Simulation summary

- orthorhombic CuMgP (Pnma), +5.4% shear strain between [001] and [010]: GGA-PBE average nearest-neighbour interatomic distance 2.470 Å, minimum first-shell coordination distance d_min of Cu 2.407 Å, longest Cu bond length in the first coordination shell 2.500 Å